- YBiCo2Se5 (space group No. 5): r2SCAN+rVV10 maximum atomic magnetic moment μ_max 2.27 μ_B, magnetization 0.00 T, magnetic energy difference ΔE = E_other − EFM (lowest-energy other order) -171 meV per magnetic atom
- HfV2 (space group No. 141), ISPIN = 1: r2SCAN meta-GGA theoretical density 9.59 g/cm^3, atomization energy per atom 5.17 eV/atom, DOS at EF 2.233 per eV per atom; vs experiment: HfV2 (Laves C15, Fd-3m): density = 9.3 g/cm³
- Lu3ScV4Ge4 (space group No. 99): r2SCAN meta-GGA net magnetic moment μ 0.00 μ_B/atom
- NdNiSb (space group No. 216), (100) slab, ISPIN = 1: r2SCAN meta-GGA (remark: may be polar) E_surf 1.13 J/m2